DFT results

V2TiBaO8 (C2/m), neutral vanadium on the titanium site, 48-atom host supercell | r²SCAN+D3(BJ) | total magnetization of the cell 1 μ_B | max. atomic spin moment m_s 0.798 μ_B
Hf5SSe9 (P3m1), neutral copper in an interstitial position (Cu_i), 60-atom host supercell | vdW-DF-cx (remark: doubtful) | total magnetization of the cell 0.017 μ_B | max. atomic spin moment m_s 0.003 μ_B
BiCu2La3O8 (P4mm), chromium dopant on a copper site (CrCu) (site 1 of 2), 1 out of 4 | HSE06 | total magnetization of the cell 5 μ_B | max. atomic spin moment m_s 2.889 μ_B
vacancy-ordered double perovskite Rb2ZrCl6 (Fm-3m), neutral Cl interstitial, 36-atom cell | r²SCAN+D3(BJ) | total magnetization of the cell 1 μ_B | max. atomic spin moment m_s 0.390 μ_B
stillwellite-type BaBAsO5, neutral boron self-interstitial (B_i), 24-atom host supercell | revTPSS | total magnetization of the cell 1 μ_B | max. atomic spin moment m_s 0.276 μ_B
Ag2SiS3 (Cc), Zn substituting for Ag (site 1 of 2), 1 in 12 | PBEsol (remark: doubtful: the moment doesn't fit the electron count, so bands are partly filled on this k-mesh) | total magnetization of the cell 0.889 μ_B | max. atomic spin moment m_s 0.169 μ_B
α-quartz silica (P3221), lithium dopant on a silicon site (LiSi), x_Li = 16.7% | TASK | total magnetization of the cell 3 μ_B | max. atomic spin moment m_s 0.684 μ_B
tristrontium silicate (I4/mcm), potassium dopant on a strontium site (KSr) (8-fold site), 1 out of 12 | PBEsol | total magnetization of the cell 1 μ_B | max. atomic spin moment m_s 0.268 μ_B